First-principles data

rutile TiO2; r2SCAN+rVV10; enthalpy of formation -3.4 eV atom⁻¹; vs lab value: formation enthalpy = -912.7 kJ/mol, or -3.153 eV/atom (rutile, 298 K)
MoSi2-type Ti2Zn (110) surface, 10.6-Å-thick slab; DFT (PBE); calculated band gap 0.0 eV
rock-salt AgCl (110) surface, 9.6-Å-thick slab; r2SCAN+rVV10; E_vac − E_CBM 4.3 eV; vs lab value: AgCl (Fm-3m): electron affinity = 3 eV
Sn2PtS3Se3 (space group Cm); r2SCAN meta-GGA (remark: doubtful: it includes the strain energy of another functional's geometry); enthalpy of formation -0.5 eV atom⁻¹
calcium cadmium arsenide (CaCd2As2) (space group P-3m1), neutral antisite Cd on the As sublattice, 30 atoms/cell; DFT (PBE); average nearest-neighbor outward relaxation at the defect site 0.061 Å; largest displacement of a host atom 0.158 Å
Pd-In compound PdIn2, (010) film, ~7 Å slab cut parallel to {100} of the tetragonal parent structure, with Sn occupying the outermost In sites; DFT (PBEsol); average nearest-neighbor distance 2.819 Å; thickness d from the bottommost to the topmost atom 5.631 Å; distance from a substituted site to the nearest host atom in the film 2.971 Å
vacancy-ordered double perovskite Rb2TeCl6 (space group Fm-3m), (111) surface, 18.3 Å film; DFT-LDA; ionization potential 6.3 eV
copper phosphide (Cu3P) (space group P-3c1), neutral antisite Cu on the P sublattice, 24-atom supercell, P-rich conditions; RPBE (remark: doubtful: it includes the strain energy of another functional's geometry); formation energy 0.5 eV